{"formula": "Heusler ScCu₂In", "sg": "Fm3̄m", "xc": "GGA-PBEsol", "remark": "without LO-TO splitting", "top zone-centre optical mode [1/cm]": 237}
{"formula": "AlB2-type tantalum diboride", "case": "+1.8% shear deformation between [11̄00] and [0001]", "xc": "r²SCAN", "remark": "without LO-TO splitting", "top zone-centre optical mode [1/cm]": 806}
{"formula": "tetragonal NaAlSi", "sg": "P4/nmm", "case": "external pressure of 6 GPa", "xc": "GGA-PBEsol", "remark": "without LO-TO splitting", "top zone-centre optical mode [1/cm]": 436}
{"formula": "trigonal Ag₂CuTi", "sg": "P3m1", "xc": "EAM (force field)", "remark": "without LO-TO splitting", "top zone-centre optical mode [1/cm]": 249}